## AgY2Se (Cmcm), (001)-oriented surface, 6.2 Å thick
DFT-LDA results
average DOS within approximately ±0.2 eV of the Fermi level: 0.846 states/eV per atom

## SnInAu (F-43m), (110)-oriented surface, 11.7 Å thick
DFT (PBEsol) results
average DOS within approximately ±0.2 eV of the Fermi level: 0.445 states/eV per atom

## Nb5Ge (Cmmm), (010) surface, 20.3 Å film
DFT (PBEsol) results
average DOS within approximately ±0.2 eV of the Fermi level: 1.018 states/eV per atom

## Ni3Ir2 (R-3m), (10-11)-oriented surface, 4.5 Å thick
r2SCAN meta-GGA results
average DOS within approximately ±0.2 eV of the Fermi level: 1.236 states/eV per atom
spin polarization near the Fermi level: -40.41 %
max. atomic spin moment m_s: 1.026 μ_B

## Al2Fe3 (Fdd2), (010)-oriented surface, 12.3 Å thick
r2SCAN meta-GGA results
remark: doubtful: the cells may differ in a second way, such as a distortion that only some of them made, so their differences needn't come from the stated change
average DOS within approximately ±0.2 eV of the Fermi level: 0.557 states/eV per atom
spin polarization near the Fermi level: -30.15 %
max. atomic spin moment m_s: 2.620 μ_B

## BaIrO3 (P63mc)
DFT (PBEsol) results
average DOS within approximately ±0.2 eV of the Fermi level: 0.517 states/eV per atom

## Cu3Sn (P63/mmc), (11-20) surface, 11.0 Å film
DFT-LDA results
average DOS within approximately ±0.2 eV of the Fermi level: 0.369 states/eV per atom

## Ag3Zr2 (I4/mmm)
DFT-LDA results
average DOS within approximately ±0.2 eV of the Fermi level: 0.462 states/eV per atom